First-principles data

Task: estimate the r²SCAN result for AlAsCdTe in R3m.
Answer: formation energy -0.5 eV per atom

Task: estimate the r²SCAN result for intermetallic LaPd in Pnma.
Answer: formation energy -0.9 eV per atom
Measurements on LaPd (Cmcm) find a formation enthalpy of -150 kJ/mol (298 K, high temperature calorimetry).